Simulation summary

Formula & Functional & Remark & Result \\
\hline
junction between La0.5Bi0.5ScO3 and LaScO3, coherently strained to (001)-oriented LaScO3 & a dielectric-dependent hybrid with spin–orbit coupling & this method failed a lab check: barrier for electrons & CBO (LaScO3 − La0.5Bi0.5ScO3) 1.572 eV \\
junction between InAs0.625Sb0.375 and GaSb, coherently strained to (110)-oriented GaSb & HSE06 with spin–orbit coupling & - & CBO (GaSb − InAs0.625Sb0.375) 0.683 eV; VBO (InAs0.625Sb0.375 − GaSb) -0.166 eV; calculated energy gap of InAs0.625Sb0.375 0.076 eV; calculated energy gap of GaSb 0.593 eV \\
junction between KNbO3 and La0.5Y0.5InO3, coherently strained to (001)-oriented La0.5Y0.5InO3 & a dielectric-dependent hybrid with spin–orbit coupling & this method failed a lab check: barrier for electrons & CBO (La0.5Y0.5InO3 − KNbO3) 1.783 eV \\
junction between AlAs0.125Sb0.875 and In0.8125Ga0.1875As, coherently strained to (001)-oriented InAs & HSE06 with spin–orbit coupling & - & CBO (In0.8125Ga0.1875As − AlAs0.125Sb0.875) -1.327 eV; VBO (AlAs0.125Sb0.875 − In0.8125Ga0.1875As) 0.093 eV; calculated energy gap of AlAs0.125Sb0.875 1.497 eV; calculated energy gap of In0.8125Ga0.1875As 0.262 eV \\
junction between Ge and GaAs0.375P0.4375Sb0.1875, coherently strained to (110)-oriented Ge & HSE06 with spin–orbit coupling & this method failed a lab check: barrier for electrons & CBO (GaAs0.375P0.4375Sb0.1875 − Ge) 0.242 eV \\
junction between In0.375Ga0.625As and In0.875Ga0.125As, coherently strained to (001)-oriented InP & HSE06 with spin–orbit coupling & - & CBO (In0.875Ga0.125As − In0.375Ga0.625As) -0.167 eV; VBO (In0.375Ga0.625As − In0.875Ga0.125As) -0.065 eV; calculated energy gap of In0.375Ga0.625As 0.602 eV; calculated energy gap of In0.875Ga0.125As 0.369 eV \\
junction between In0.1875Al0.625Ga0.1875As and MgS0.875Te0.125, coherently strained to (110)-oriented In0.5Ga0.5P & HSE06 with spin–orbit coupling & this method failed a lab check: barrier for electrons & CBO (MgS0.875Te0.125 − In0.1875Al0.625Ga0.1875As) 0.218 eV \\
In0.0625Al0.3125Ga0.625N/GaN on GaN(0001) & HSE06 with spin–orbit coupling & - & CBO (GaN − In0.0625Al0.3125Ga0.625N) -0.165 eV; calculated energy gap of In0.0625Al0.3125Ga0.625N 3.471 eV; calculated energy gap of GaN 3.223 eV \\
junction between In0.3125Al0.6875P and AlAs, coherently strained to (110)-oriented GaAs & HSE06 with spin–orbit coupling & - & CBO (AlAs − In0.3125Al0.6875P) 0.064 eV; VBO (In0.3125Al0.6875P − AlAs) -0.267 eV; calculated energy gap of In0.3125Al0.6875P 2.172 eV; calculated energy gap of AlAs 1.969 eV \\
junction between CdS0.9375Te0.0625 and Hg0.3125Zn0.6875Se, coherently strained to (001)-oriented InP & HSE06 with spin–orbit coupling & - & CBO (Hg0.3125Zn0.6875Se − CdS0.9375Te0.0625) -0.100 eV; VBO (CdS0.9375Te0.0625 − Hg0.3125Zn0.6875Se) -0.478 eV; calculated energy gap of CdS0.9375Te0.0625 1.790 eV; calculated energy gap of Hg0.3125Zn0.6875Se 1.212 eV \\
junction between In0.375Al0.625As0.4375Sb0.5625 and Al0.125Ga0.875Sb, coherently strained to (001)-oriented GaSb & HSE06 with spin–orbit coupling & - & CBO (Al0.125Ga0.875Sb − In0.375Al0.625As0.4375Sb0.5625) -0.037 eV; VBO (In0.375Al0.625As0.4375Sb0.5625 − Al0.125Ga0.875Sb) -0.453 eV; calculated energy gap of In0.375Al0.625As0.4375Sb0.5625 1.206 eV; calculated energy gap of Al0.125Ga0.875Sb 0.716 eV \\
Al0.1875Ga0.8125As0.625P0.375/GaAs0.8125P0.1875 on GaAs(001) & HSE06 with spin–orbit coupling & - & CBO (GaAs0.8125P0.1875 − Al0.1875Ga0.8125As0.625P0.375) -0.200 eV; VBO (Al0.1875Ga0.8125As0.625P0.375 − GaAs0.8125P0.1875) -0.160 eV; calculated energy gap of Al0.1875Ga0.8125As0.625P0.375 1.820 eV; calculated energy gap of GaAs0.8125P0.1875 1.459 eV \\